## ZrFe6P4 in P-6m2, neutral Fe vacancy (4-fold site), 33-atom cell
DFT-HSE06 results
electronic density of states near the Fermi level (within about 0.4 eV): 0.275 states/eV per atom

## tetragonal GaRu4Ti5 in #123
HSE12s results
electronic density of states near the Fermi level (within about 0.4 eV): 0.345 states/eV per atom

## tetragonal Pt7ScCa2P3 in #119, neutral platinum vacancy (site 1 of 4), 26-atom supercell, referenced to the pure elements
DFT-HSE06 results
remark: doubtful: it includes the strain energy of another functional's geometry
ΔEf: 2.60 eV

## monoclinic Mo8VNbSi6 in #5, neutral niobium-on-molybdenum antisite defect, 32-site supercell
DFT-r2SCAN results
mean outward relaxation of the nearest neighbours around the defect: 0.010 Å
maximum change in position of a host atom: 0.051 Å

## La2WN4 in Fddd, (010) surface, 5.3 Å film
DFT-r2SCAN results
specific surface energy: 1.19 J m⁻²

## trigonal In4Ag2Au3(11-20) in #156, d_slab = 6.7 Å
r2SCAN+D3(BJ) results
work function Φ: 4.31 eV

## In4AlAs2Sb3 in Imm2
PET-MAD-S 1.6 (machine-learned potential) results
polycrystalline shear modulus in the Voigt-Reuss-Hill approximation: 24.44 GPa
polycrystalline Young's modulus (Hill): 62.95 GPa
Poisson's ratio (Hill): 0.288
Vickers hardness HV from an empirical formula: 3.690 GPa
vL (polycrystal): 3.913 km/s
isotropic aggregate VS: 2.135 km/s

## tetragonal Al9CuAgPt in #99, neutral carbon in an interstitial position, 48-site supercell
DFT-r2SCAN results
electronic density of states near the Fermi level (within about 0.4 eV): 0.293 states/eV per atom

## trigonal PtSSe in #164, neutral selenium-on-sulfur antisite defect, 24-site supercell
rev-vdW-DF2 results
electronic density of states near the Fermi level (within about 0.4 eV): 0.246 states/eV per atom

## tetragonal InAu3Sb2(1 0 0) in #139, d_slab = 7.9 Å
DFT (LDA) results
work function Φ: 4.73 eV

## orthorhombic Ni2Co5Rh in #59
DFT-r2SCAN results
electronic density of states near the Fermi level (within about 0.4 eV): 0.717 states/eV per atom
spin polarisation in the vicinity of the Fermi level: -64.75 %
highest spin magnetic moment among all atomic sites: 2.028 μB

## Sr2CoGe2O7 in P-421m, Cu substituting for Co, 1 in 4
DD-r2SCANH results
remark: doubtful
calculated largest Eg near the Fermi energy: 2.847 eV